DFT results

r2SCAN, against HSE06's band edges gives an O vacancy defect in α-LiFeO2-type LiInO2 a O vacancy's donor level below the conduction-band bottom of 0.83 eV and a defect's deepest level, from the nearer band edge of 0.83 eV.

r2SCAN, against HSE06's band edges predicts that O vacancy in ThTi2O6 (space group P-31m) has a O vacancy's donor level below the conduction-band bottom of 0.94 eV and a defect's deepest level, from the nearer band edge of 1.09 eV.

r2SCAN, against HSE06's band edges predicts that an O vacancy defect in lithium lead oxide (Li6Pb2O7) (space group P-1) has a O vacancy's donor level below the conduction-band bottom of 1.01 eV and a defect's deepest level, from the nearer band edge of 1.01 eV.

r2SCAN, against HSE06's band edges predicts that an O vacancy defect in monoclinic YNbO4 has a O vacancy's donor level below the conduction-band bottom of 1.41 eV, a defect's deepest level, from the nearer band edge of 1.96 eV and a defect's acceptor level, above the valence-band top of 4.65 eV.

r2SCAN, against HSE06's band edges gives an O vacancy defect in lanthanum neodymium oxide (La5Nd3O12) (space group I212121) (remark: 4f levels left out) a O vacancy's donor level below the conduction-band bottom of 0.78 eV and a defect's deepest level, from the nearer band edge of 1.90 eV.

r2SCAN, against HSE06's band edges predicts that an O vacancy defect in reidite (ZrSiO4) (space group I41/a) has a O vacancy's donor level below the conduction-band bottom of 2.21 eV, a defect's deepest level, from the nearer band edge of 2.21 eV and a defect's acceptor level, above the valence-band top of 5.28 eV.

r2SCAN, against HSE06's band edges gives an O vacancy defect in lanthanum yttrium oxide (La5Y3O12) (space group I213) a O vacancy's donor level below the conduction-band bottom of 0.94 eV and a defect's deepest level, from the nearer band edge of 1.99 eV.

r2SCAN, against HSE06's band edges predicts that an O vacancy defect in cubic BaZrO3 has a O vacancy's donor level below the conduction-band bottom of 0.42 eV and a defect's deepest level, from the nearer band edge of 1.27 eV.

r2SCAN, against HSE06's band edges predicts that an O vacancy defect in ordered Hf0.5Zr0.5O2 (space group Cmmm) has a O vacancy's donor level below the conduction-band bottom of 1.20 eV and a defect's deepest level, from the nearer band edge of 1.84 eV.

r2SCAN, against HSE06's band edges gives an O vacancy defect in Ge1 Hf3 O8 (space group I-42m) a O vacancy's donor level below the conduction-band bottom of 3.51 eV, a defect's acceptor level, above the valence-band top of 5.33 eV and a defect's deepest level, from the nearer band edge of 2.87 eV.